Calculated properties

HSE06 run on Sc₂LiAgSe₄ (Ima2) finished: formation energy referenced to the P-421m phases of ScAgSe₂ and ScLiSe₂ = 0.004 meV atom⁻¹